First-principles data

When MoO₂(HCl)N_ads → MoO₂N_ads + HCl_ads on Mo₂N(001) (β phase, Mo/N surface termination) is calculated with optB88-vdW//rev-vdW-DF2 (remark: the same calculation in rev-vdW-DF2 missed its lab check; only an estimate, as no saddle converged; further bonds break past the saddle), the barrier height from the adsorbed reactant to the transition state is 0.02 eV.
When the reaction B2H6 → B2H5* + H* (in which further bonds part too, opening one of the surface's Si-O bonds) on dried amorphous SiO2, with strained, exposed Si and 1.4 free OH per nm² (1.45 nm² cell) is calculated with rev-vdW-DF2//r²SCAN+rVV10 (remark: r2SCAN+rVV10 missed its lab check on barriers; one patch of a glass that a learned potential made; the slab has a lower form), the activation barrier relative to the adsorbed state is 0.57 eV and the transition-state energy relative to the separated reactants is 0.19 eV.
We ran B2GP-PLYP-D3(BJ)//ωB97X-D3(BJ) on La(CF₃)₂ → La(CF₃) + CF₃ (gas phase) (remark: not checked against measurements; the neutral has a lower form) and found that its D_0 is 3.34 eV.
We ran PBEsol (partly with r²SCAN force constants) + Boltzmann transport (3- and 4-phonon and isotope scattering) on alpha-Ga₂O₃ (RTA solution of the Boltzmann transport equation at 300 K) and found that its phonon mean free path ℓ at which the normalised accumulated κ is 10% is 3.6 nm, its phonon mean free path ℓ at which the normalised accumulated κ is 50% is 66 nm and its phonon mean free path ℓ at which the normalised accumulated κ is 90% is 550 nm.
When the reaction Zr* + 4 F* + 3 Al(CH3)3(g) → ZrF(CH3)3(g) + 3 AlF(CH3)2(g) at the added Zr atom (originally bonded to 6 F) on (100) surface of β-ZrF₄ with one ZrF₄ unit added (1.54 nm² supercell) is calculated with ωB97M-V//r²SCAN+rVV10 (remark: r2SCAN+rVV10 missed its lab check on which materials etch), the total reaction energy per atom removed is 2.98 eV.
We ran r²SCAN+rVV10 on acetic acid adsorbed on Ru(0001), with a quarter layer of O in hcp hollows (2×2) (undissociated, 0.99 molecules/nm²) (remark: not checked against measurements) and found that its Ead (negative values indicate attraction to the surface) is -1.38 eV.
When Mg-doped layered hexagonal ZnO (16.7% of cation sites, layers held flat) (-3% biaxial strain relative to the wurtzite phase's (0001) plane, one Zn₄₀Mg₈O₄₈ SQS cell) is calculated with DFT (LDA) (remark: not checked against measurements), the energy relative to the wurtzite film is 376.0 meV per formula unit.
When Li interstitial in a-Zr₂Al₂O₇ (most stable site in each amorphous cell, cell-averaged) is calculated with r²SCAN+rVV10 on r²SCAN geometries (remark: not checked against measurements; a learned potential made the glass; charge or spin leaves the guest in some cells), the (0/+1) level relative to the valence band maximum is 3.54 eV.